compound	system	method	remark	result
amorphous indium-gallium oxide (2:1 In:Ga)	Ga atom (bonded to 5 O at 1.83 to 2.06 Å), defect-free, quenched sample 6	r²SCAN with semicore states	such values missed their lab check; a learned potential made the glass	NQCC C_Q for Ga-71 -17.2 MHz
single Cr atom adsorbed at an A-type, square-microfaceted step of Pt(111)	-	transition-state theory on RPBE with PBEsol's prefactor	the same calculation in r2SCAN+rVV10 missed its lab check on barriers; the prefactor is assumed, and may be tenfold off	step-edge exchange rate per path for adatom descent at 25 °C 8.1e+08 s⁻¹; step-edge exchange rate per path for adatom descent at 100 °C 4.1e+09 s⁻¹; step-edge exchange rate per path for adatom descent at 250 °C 2.6e+10 s⁻¹; step-edge exchange rate per path for adatom descent at 400 °C 7.3e+10 s⁻¹
zircon (ZrSiO4)	N dopant on an O site next to a P dopant on a Si site, charge -1, spin 1/2, about C1 symmetry, nucleus: Si with 4 O at 1.61 to 1.63 Å, 3.68 Å from the atom with the most spin	HSE	this charge is never the stable one	spin density integrated over the atom's Voronoi cell 0.005 electrons; l = 1 component of the spin population in the atom's PAW sphere 0.002 electrons; d-projected spin magnetization within the atom's PAW sphere 0.002 electrons
amorphous SiO2 of ordinary density, built by bond switching	reaction Si-O + HBr → Si-Br + H-O of one molecule with one Si-O bond, at one 1.6 Å bond picked as typical, with the attacked Si bonded to 4 O, and the leaving O to 2 Si at an angle of 147° to the bond	rev-vdW-DF2 on r²SCAN+rVV10 geometries	the same calculation in r2SCAN+rVV10 missed its lab check on reaction energies; the glass is a bond-switching model; the attacked bond doesn't fully break	reaction energy ΔE referenced to the isolated molecule and the bare glass, negative if favorable 1.54 eV